Computed values

We ran r2SCAN+rVV10 on a-Sn₁₅Sb₃₃Se₅₂ (at.%) (remark: a learned potential made the glass; its conductivities tend to be high) and found that its Cahill-Pohl lower limit to the thermal conductivity at room temperature is 0.29 W m-1 K-1, its glass-limit thermal conductivity from Cahill's formula for T ≫ Θ_D is 0.29 W m-1 K-1, its P-wave velocity V_P is 2.43 km/s and its v_T is 1.30 km/s.
When a-In₂O₃-ZnO (molar ratio 33.3:66.7) is calculated with r2SCAN+rVV10 (remark: a learned potential made the glass), the Cahill-Pohl lower limit to the thermal conductivity at room temperature is 0.90 W m-1 K-1, the glass-limit thermal conductivity from Cahill's formula for T ≫ Θ_D is 1.0 W m-1 K-1, the P-wave velocity V_P is 5.02 km/s and the v_T is 2.44 km/s.
When a-Sb₁₈Te₅₂Se₃₀ (at.%) is calculated with r2SCAN+rVV10 (remark: a learned potential made the glass; its conductivities tend to be high), the Cahill-Pohl lower limit to the thermal conductivity at room temperature is 0.24 W m-1 K-1, the glass-limit thermal conductivity from Cahill's formula for T ≫ Θ_D is 0.24 W m-1 K-1, the P-wave velocity V_P is 2.20 km/s and the v_T is 1.16 km/s.
We ran r2SCAN+rVV10 on a-Al₂O₃–ZrO₂–SiO₂ (61.3 mol% Al₂O₃, 29 mol% ZrO₂, 9.7 mol% SiO₂) (remark: a learned potential made the glass) and found that its Cahill-Pohl lower limit to the thermal conductivity at room temperature is 1.3 W m-1 K-1, its glass-limit thermal conductivity from Cahill's formula for T ≫ Θ_D is 1.7 W m-1 K-1, its P-wave velocity V_P is 7.40 km/s and its v_T is 3.98 km/s.